First-principles data

With SevenNet-l3i5 (machine-learned potential), we obtain for a tetragonal CrTi3ZrN5(110) slab [I4mm, #107] (8.6 Å thick film) a γ_surf of 1.1 J/m^2. Calculations on a tetragonal KNiFeAs2(100) slab [I-4m2, #119] (5.7 Å thick film) with DFT-PBE (remark: doubtful) yield a γ_surf of 0.9 J/m^2.